First-principles data

Q: What does r²SCAN give for F at the bcc Mo Σ19 (116)[1-10] symmetric tilt boundary (one solute atom per 0.61 nm²) (remark: this method missed its lab check)?
A: The lowest segregation energy, referenced to a substitutional site in bulk Mo (negative values favour segregation) is -3.15 eV.